| Compound | Space group | System | Functional | Remark | Result |
|---|---|---|---|---|---|
| Ga-substitutional Bi in freestanding ML GaSe | - | - | hybrid DFT (HSE06) | such sites, shapes and spins missed their lab check | net magnetic moment from spin at q = 0 0.0 Bohr magnetons; nearest-neighbour Bi–Se distance in charge state 0 2.80 Å; Bader charge of the Bi atom in charge state 0 0.79 e; net magnetic moment from spin at q = -1 1 Bohr magnetons; nearest-neighbour Bi–Ga distance in charge state -1 2.79 Å; Bader charge of the Bi atom in charge state -1 0.54 e |
| orthorhombic titanium disilicide | Fddd, no. 70 | isolated 0.64 nm thick (001) slab, a < b < c, 3 atomic layers thick, T = 300 K, transport along [1-10], projected onto atomic spheres | DFT (r2SCAN) | - | fraction of the ballistic conductance carried by layer 1 from the top (Ti/Si) 34.3 %; fraction of the ballistic conductance carried by layer 2 from the top (Ti/Si) 23.5 %; fraction of the ballistic conductance carried by layer 3 from the top (Ti/Si) 42.1 % |